When the (110) surface of Sc2InN3 (I4/mmm) (4.5 Å film) is calculated with vdW-DF-cx, the calculated direct band gap is 1.071 eV.

We ran DFT-PBE on the (010) surface plane of Y2HfGeO7 (Cm, no. 8) (d_slab = 4.6 Å) and found that its calculated direct band gap is 3.326 eV.

When AlN is calculated with GLLB-SC, the calculated direct band gap is 6.542 eV. In experiments on it, the band gap is 6.2 eV (wurtzite, 300 K, direct).

When an ultrathin sheet of SbPO4 (P21/m, no. 11) (2 layers thick) is calculated with HSE06@PBE, the calculated direct band gap is 5.667 eV.

When the (11-20) surface of SiGe (P-3m1) (11.9 Å film, hydrogen-capped) is calculated with revTPSS, the calculated direct band gap is 1.109 eV.

When the (11-20) surface plane of In2PSb (P3m1, no. 156) (d_slab = 8.9 Å) is calculated with revPBE+D3(BJ), the calculated direct band gap is 1.131 eV.

We ran DFT-HSE06 on the (110) surface plane of rocksalt PbSe (d_slab = 8.8 Å) and found that its calculated direct band gap is 1.793 eV. Measurements on bulk PbSe (rocksalt, Fm-3m) find a smallest direct gap of 0.29 eV (300 K).

We ran DFT-PBEsol on the (100) surface plane of HfZrO4 (I-4m2, no. 119) (d_slab = 6.0 Å) and found that its calculated direct band gap is 3.894 eV.

When the (11-20) surface plane of In2AlAs3 (P3m1, no. 156) (d_slab = 4.2 Å) is calculated with HSE06@PBE, the calculated direct band gap is 2.416 eV.

When the (110) surface plane of cubic KBH4 (F-43m, no. 216) (d_slab = 4.7 Å) is calculated with DFT-PBE, the calculated direct band gap is 5.435 eV.

We ran DFT-HSE06 on MgZnSe2 (P63mc, no. 186) and found that its calculated direct band gap is 2.788 eV.

We ran HSE06@PBE on zircon-type YAsO4 and found that its calculated direct band gap is 6.013 eV.